When Zr2IClBr4 [Amm2] is calculated with DFT-LDA (remark: doubtful: it includes the strain energy of another functional's geometry), the excess enthalpy over a mechanical mixture of Cmcm ZrIBr2 and Cmcm ZrClBr2 is 9.732 meV per atom.